Computed values

We ran rSCAN on WMn2In (P4/mmm) and found that its magnetization M is 1.4 μB/atom. When GaLa2NiO6 (R-3, No. 148) is calculated with HSE06, the magnetization M is 0.1 μB/atom. We ran LDA on F3FeNa (Cmcm, No. 63) (+2% uniaxial strain along [010], other dimensions held) and found that its magnetization M is 0.8 μB/atom. We ran optB86b-vdW on Ag4Co3Cu (P3m1, No. 156) and found that its magnetization M is 0.6 μB/atom. We ran PBEsol on Sm2O2Se (P-3m1) and found that its magnetization M is 2.0 μB/atom. When H2OPu2S (P-4m2, No. 115) is calculated with HSE06, the magnetization M is 1.7 μB/atom. We ran PBEsol+SOC on CuNiO3SeSr2 (P4/nmm, No. 129) and found that its magnetization M is 0.1 μB/atom. We ran PBEsol on Fe5Ni3PtZn (P4mm, No. 99) and found that its magnetization M is 1.5 μB/atom. We ran optB88-vdW on tetragonal BiFeO3 (+3% uniaxial strain along [100], other dimensions held) and found that its magnetization M is 0.0 μB/atom. Measurements on BiFeO3 (perovskite) find a saturation moment per atom of 0.01 μB (in a saturating field, 5 K, weak ferromagnetism of canted antiferromagnet, epitaxial film, SQUID magnetometry). When CoPt (P-3m1, No. 164) (on the lattice of CoNi) is calculated with TASK, the magnetization M is 1.0 μB/atom. In the lab, unstrained CoPt (tetragonal, P4/mmm) shows a saturation moment per atom of 1.18 μB (low temperature). We ran r2SCAN on NbVF6 (I4/mmm) and found that its magnetization M is 0.0 μB/atom. When CrF6Pt (P-1, No. 2) (spins ferromagnetic) is calculated with PBEsol, the magnetization M is 0.2 μB/atom.